| crystal | symmetry | method | E$_{onset}$ (direct absorption, α = 1/μm) [eV] | calculated absorption onset relative to the band gap [eV] | E$_{onset}$ (direct absorption, α = 10/μm) [eV] | direct-transition absorption coefficient α(589 nm) [per μm] | ideal solar cell efficiency η (thickness L = 0.5 μm, direct absorption) [%] |
|---|---|---|---|---|---|---|---|
| Fr₅IBr₄ | Immm | r2SCAN+rVV10 shifted to the HSE06 gap | 4.81 | 0.34 | 5.63 | 0.00 | 0.0 |